First-principles data

Q: What does PBEsol+U give for Fe1 Nb1 O6 Ta1 (Cm) (120° spin-spiral state)?
A: The largest spin moment on one atom is 3.339 μB and the energy relative to the parallel start is 2.766 meV per Fe atom.

Task: estimate the ωB97X result for Ba2 H2 Se1 (I4/mmm) (under uniaxial strain of -1.6% in the [100] direction).
Answer: computed band gap 7.54 eV